Calculated properties

1. neutral loss of OH on electron ionization of gaseous InF2(OH) (products: InF2⁺ + OH + 2 e⁻): PBE0-D3(BJ)//ωB97X-D3(BJ) (remark: not checked against measurements) thermodynamic threshold (T = 0 K) 12.28 eV
2. H-passivated Si(110) slab, one H per top Si atom, with 3.2 H per square nanometre adsorbed on it, removal of one surface atom as SiH3(g), 1.25 nm² surface cell: rev-vdW-DF2//r2SCAN+rVV10 (remark: not checked against measurements; a rebuilt layer, which a real surface needn't reach; an upper bound) removal energy at the easiest site found, with any ligands taken from the surface 3.02 eV
3. cassiterite (tin dioxide), N replacing O (NO), charge +2, spin 1/2, about C1 symmetry, nucleus: Sn with 6 O at 1.99 to 2.29 Å, 3.3 Å from the atom with the most spin: r2SCAN on HSE06 geometries (remark: this charge is never the stable one) atomic spin population (Voronoi partitioning) 0.008 electrons
4. a-InGaZnO (In:Ga:Zn = 2:2:1), H atom (of a hydroxyl; nearest O at 1.004 and 1.62 Å; its O has Ga at 1.92 Å (which has 5 O), In at 2.29 Å (6 O), In at 2.43 Å (5 O)) at interstitial H (charge -1; as a hydroxyl; nearest metals Ga at 2.4 Å, Zn at 2.6 Å, Zn at 2.6 Å, In at 2.8 Å and Ga at 2.9 Å): HSE06 on r2SCAN geometries (remark: such values missed their lab check, which had only other elements; a learned potential made the glass; it may ionize in a larger cell; metals trap two of the electrons, and in HSE06 such forms are almost never as stable as charge +1) ²H NMR quadrupolar coupling parameter C_Q 0.188 MHz, η_Q 0.03